compound  symmetry  method  result
orthorhombic Cs2CuTaSe4  Fddd  r2SCAN+rVV10  average volume per atom 33.0 A^3/atom
KBa3(CN2)(N3)F4  Cmme  r2SCAN+rVV10  ΔHf -2.14 eV per atom
rhombohedral TaNbAuC  R-3m  r2SCAN meta-GGA  average volume per atom 15.0 A^3/atom
Ho3Er3Ta4B20  Cmmm  r2SCAN+rVV10  ΔHf -0.80 eV per atom
tetragonal NdIr4B4(1 0 0) surface  P4_2/n  r2SCAN meta-GGA  r2SCAN molecular adsorption energy of CH4 -0.30 eV
orthorhombic Li2MnFeO4  Imma  r2SCAN+U  elastic shear modulus 77 GPa; elastic modulus (E) 193 GPa
hexagonal Tc3Ge(0001) surface  P6_3/mmc  r2SCAN meta-GGA  specific surface energy 1.59 J/m^2
cubic SrVO3  Pm-3m  r2SCAN meta-GGA  average surface energy γ_avg of the Wulff particle 1.02 J/m^2; Wulff area fraction of the main facet family 100 %; Wulff shape flatness 1; Wulff shape elongation 1; equilibrium crystal shape (ECS) sphericity Ψ 0.95; 5 nm particle formation energy -2.946 eV per atom